| compound | case | functional | remark | result |
|---|---|---|---|---|
| gaseous BCl2(NC4H8) | name: dichloro(pyrrolidino)borane | PBE0-D3(BJ)//ωB97X-D3(BJ) | not checked against measurements; the ion is at best metastable; a dipole-bound anion wouldn't show in this basis | adiabatic electron affinity -0.55 eV |
| gaseous Cu(nacnac)(SMe2) | name: (dimethyl sulfide)(N,N'-dimethyl-2,4-pentanediiminato)copper | r²SCAN-D4//ωB97X-D3(BJ) | not checked against measurements; the ion is at best metastable; a dipole-bound anion wouldn't show in this basis | adiabatic electron affinity (anion is a weakly bound complex of fragments) -0.77 eV |
| gaseous BMe(acac) | name: (acetylacetonato)(methyl)boron | ωB97M-V//ωB97X-D3(BJ) | not checked against measurements; the ion is at best metastable | adiabatic electron affinity -0.07 eV |
| gaseous Mo(NH3) | name: amminemolybdenum | PBE0-D3(BJ)//ωB97X-D3(BJ) | not checked against measurements; a ground state's spin is unsure | adiabatic electron affinity (anion is a weakly bound complex of fragments) 0.34 eV |